RPBE//r2SCAN+rVV10 gives the reaction Sc(C2H5)* + 2 F* → Sc vacancy + ScF2(C2H5)(g) at a top Sc atom (originally bonded to 5 F) on ScF3(100) at its fivefold site (1.62 nm² cell) (remark: not checked against measurements; the vacancy's form may be peculiar to r2SCAN+rVV10) a desorption energy of the volatile etch product of 3.93 eV.
ωB97M-V//r2SCAN+rVV10 predicts that the reaction AlBr3* → Al vacancy + AlBr3(g) at a top Al atom (originally bonded to 4 F and 2 O) on amorphous AlOF (in a rebuilt form of the surface, 1.39 nm² cell) (remark: not checked against measurements; a state may be metastable; one site of one small amorphous model) has a desorption energy of the volatile etch product of 4.52 eV.
HSE06-D3(BJ)//r2SCAN+rVV10 predicts that the reaction Zr(NMe2)3* + F* → Zr vacancy + ZrF(NMe2)3(g) at a top Zr atom (originally bonded to already come out onto the surface, 6.4 Å from its site, and has 6 F) on fluorinated monoclinic ZrO2(-111), with 18.0 F per nm² (in a rebuilt form of the surface, 1.33 nm² cell) (remark: not checked against measurements; includes a rearrangement of the surface; the surface has many rebuilt forms, and lower ones may exist; the surface is metastable, as it has a lower form) has a desorption energy of the volatile etch product of 2.91 eV.
r2SCAN+rVV10 gives the reaction Zn(acac)* + F* → Zn vacancy + ZnF(acac)(g) at a top Zn atom (originally bonded to 4 F and 1 O) on fluorinated w-ZnO(10-10) (11.9 F/nm²) (in-plane supercell area: 1.34 nm2) (remark: not checked against measurements; the surface is metastable, as it has a lower form) a desorption energy of the volatile etch product of 3.02 eV.
rev-vdW-DF2//r2SCAN+rVV10 predicts that the reaction Ni(CH3CN)* + 2 Cl* → Ni vacancy + NiCl2(CH3CN)(g) at a top Ni atom (originally bonded to 5 Cl) on NiCl2 (10-14) surface (in-plane supercell area: 1.44 nm2) (remark: not checked against measurements) has a desorption energy of the volatile etch product of 2.75 eV.
r2SCAN+rVV10 gives the reaction Al(SCH3)2* + F* → Al vacancy + AlF(SCH3)2(g) at a top Al atom (originally bonded to 5 F) on α-AlF3(01-12), five-coordinated site (in-plane supercell area: 1.92 nm2) (remark: not checked against measurements; a state may be metastable) a desorption energy of the volatile etch product of 5.31 eV.
HSE06-D3(BJ)//r2SCAN+rVV10 predicts that the reaction AlBr3* → Al vacancy + AlBr3(g) at a top Al atom (originally bonded to 3 F and 3 O) on fluorinated α-Al2O3(0001), with 10.2 F per nm² (in a rebuilt form of the surface, 1.37 nm² cell) (remark: not checked against measurements; a state may be metastable; the starting site has a lower form; the surface has many rebuilt forms, and lower ones may exist) has a desorption energy of the volatile etch product of 4.50 eV.
r2SCAN+rVV10 gives the reaction Hf(HCOO)* + 3 F* → Hf vacancy + HfF3(HCOO)(g) at a top Hf atom (originally bonded to 6 F) on amorphous HfF4 (1.39 nm² cell) (remark: not checked against measurements; one site of one small amorphous model) a desorption energy of the volatile etch product of 3.55 eV.
r2SCAN+rVV10 predicts that the reaction Y(PMe3)* + 3 F* → Y vacancy + YF3(PMe3)(g) at a top Y atom (originally bonded to 8 F) on YF3 (010) surface (in-plane supercell area: 1.66 nm2) (remark: not checked against measurements) has a desorption energy of the volatile etch product of 6.39 eV.
r2SCAN+rVV10 gives the reaction Zr(NMe2)* + 3 F* → ZrF3(NMe2)(g) at the added Zr atom (originally bonded to 6 F) on β-ZrF4(100) with one added ZrF4 unit (1.54 nm² cell) (remark: not checked against measurements) a desorption energy of the volatile etch product of 2.42 eV.
r2SCAN+rVV10 predicts that the reaction Hf(CH3)2* + 2 F* → Hf vacancy + HfF2(CH3)2(g) at a top Hf atom (originally bonded to 6 F) on HfF4 (100) surface (in-plane supercell area: 1.52 nm2) (remark: not checked against measurements) has a desorption energy of the volatile etch product of 3.37 eV.
ωB97M-V//r2SCAN+rVV10 gives the reaction Hf* + 4 Cl* → Hf vacancy + HfCl4(g) at a top Hf atom (originally bonded to 4 O and 3 Cl) on Cl-terminated m-HfO2(-111) (9.2 Cl nm⁻²) (in-plane supercell area: 1.31 nm2) (remark: not checked against measurements; includes the strain of a crowded layer; may include a rearrangement of the surface) a desorption energy of the volatile etch product of 1.77 eV.
HSE06-D3(BJ)//r2SCAN+rVV10 predicts that the reaction In(NMe2)2* + F* → In vacancy + InF(NMe2)2(g) at a top In atom (originally bonded to 3 O and 3 F) on fluorinated bixbyite In2O3(111), with 3.4 F per nm² (1.78 nm² cell) (remark: not checked against measurements; a state may be metastable) has a desorption energy of the volatile etch product of 5.34 eV.
ωB97M-V//r2SCAN+rVV10 gives the reaction GaCl* + 2 F* → Ga vacancy + GaF2Cl(g) at a top Ga atom (originally bonded to 3 F and 2 O) on fluorinated β-Ga2O3 (010) surface with an F coverage of 11.6 nm⁻² (in-plane supercell area: 1.37 nm2) (remark: not checked against measurements; the surface is metastable, as it has a lower form) a desorption energy of the volatile etch product of 4.86 eV.
r2SCAN+rVV10 gives the reaction Sn* + 4 F* → Sn vacancy + SnF4(g) at a top Sn atom (originally bonded to 6 F) on SnF4 (001) surface (in-plane supercell area: 1.65 nm2) (remark: not checked against measurements) a desorption energy of the volatile etch product of 4.56 eV.
r2SCAN+rVV10 gives the reaction La(hfac)2* + Cl* → La vacancy + LaCl(hfac)2(g) at a top La atom (originally bonded to 8 Cl) on LaCl3 (10-10) surface (in-plane supercell area: 1.96 nm2) (remark: not checked against measurements) a desorption energy of the volatile etch product of 4.45 eV.